ordered Sn0.5Si0.5 in F-43m, cubic, carriers: both by PBEsol, with HSE06's band energies -> ambipolar mobility 1106 cm2/V·s
delafossite CuScO2 in R-3m, rhombohedral by r2SCAN+U -> ion-clamped dielectric constant 5.02, wavenumber of the lowest optical phonon at the Γ point 133 cm^-1, highest Γ-point phonon frequency including LO–TO splitting 747 cm^-1, lowest IR-active phonon frequency 133 cm^-1, birefringence in the static limit 1.04
Tl4AgGaTe4 in P-42m by DFT-r2SCAN -> net magnetic moment μ 0.00 Bohr magnetons per atom
Ac1 Be2 O5 Sm1 in Cc, monoclinic by DFT-r2SCAN -> ion-clamped dielectric constant 4.03, wavenumber of the lowest optical phonon at the Γ point 56 cm^-1, highest Γ-point phonon frequency including LO–TO splitting 926 cm^-1, mean infrared-active phonon frequency 103 cm^-1
Ga12 Hg1 P4 Rb4 Sb6 in I-43m, cubic, temperature: 900, bands: hse06, carriers: electrons, doping: 19 by AMSET without the carriers' screening of phonons (r2SCAN's bands fitted to HSE06's, with spin-orbit coupling) -> AMSET-calculated electron mobility μe at 900 K 61 cm2/V·s, second-best-axis μn at 900 K computed with AMSET 61 cm2/V·s, relative contribution of polar optical phonons to electron scattering in the pure crystal at 900 K 91 %, intrinsic electron–polar-phonon scattering rate at 900 K 55.2 per ps, μe (n = 10¹⁹ cm⁻³, 900 K, AMSET) 52 cm2/V·s, n-type electrical conductivity from AMSET at a carrier density of 10¹⁹ cm⁻³ and T = 900 K 83 S/cm
Mo1 N2 Zn1(0001) in P63mc, hexagonal, another termination by DFT-r2SCAN (remark: may be polar) -> surface energy σ 2.18 J/m^2
B3 Ge1 K1 in R-3m, rhombohedral by DFT-r2SCAN -> calculated minimum direct band gap 2.82 eV
CaCo2O4 in P-6, no spin by DFT-r2SCAN -> calculated energy band gap 0.86 eV